Computed values

Task: estimate the HSE06@PBE result for ordered Ge₀.₂₅Si₀.₇₅ (No. 160).
Answer: calculated bandgap energy 1.07 eV